Calculated properties

monoclinic NbLiO2S (Cc, monoclinic) by GGA-PBE (remark: doubtful: it includes the strain energy of another functional's geometry) => E_form -1.9 eV atom⁻¹
galena (lead(II) sulfide), started as rocksalt by LDA => E_form -0.6 eV atom⁻¹ [experiment: formation enthalpy -98.3 kJ/mol (rocksalt, 300 K)]
monoclinic ReWCr2Zr2 (C2/m, monoclinic) by GGA-PBE => E_form -0.2 eV atom⁻¹
hexagonal Fe4MnW (P63mc, hexagonal) by GGA-PBEsol => E_form 0.0 eV atom⁻¹